RPBE//rev-vdW-DF2 predicts that Ir–F bond scission of IrF* to Ir* + F* over Ir(211) has an activation barrier relative to the adsorbed reactant of 0.88 eV.